DFT results

B3LYP-D4/C-PCM predicts that the aqueous-phase reaction of HF with the cyclic silicon nitride cluster SiF2NH(SiH2NH)3 that breaks the Si–N bond of SiF2-NH (3 additional explicit water molecules, 1 M etchant, associative mechanism) (remark: this method missed its lab check; ωB97M-V's Si-N barriers are far below those from measured etch rates) has a Gibbs energy rise at 25 °C (between the two points that set ωB97M-V's barrier) of 43.5 kJ/mol.

B3LYP-D4/C-PCM gives B–N bond cleavage in B(NH2)2–NHB(NH2)2 (cluster model of BN) by aqueous OH⁻ (3 additional explicit water molecules, 1 M etchant, associative mechanism) (remark: this method missed its lab check) a Gibbs energy rise at 25 °C (between the two points that set ωB97M-V's barrier) of 101.2 kJ/mol.